diamond cubic elemental silicon in Fd-3m, Re at an interstitial site, charge -1, spin 1, about Td symmetry, nucleus: Si with 4 Si at 2.35 to 2.36 Å, 4.49 Å from the atom with the most spin, mean of 12 alike | r²SCAN on HSE06 geometries (remark: sensitive to the k-mesh; the isotropic part lacks core polarization) | isotropic HFCC of ²⁹Si -12.1 MHz | ²⁹Si anisotropic HFCC A_aniso (A∥ = A_iso + 2A_aniso) -0.23 MHz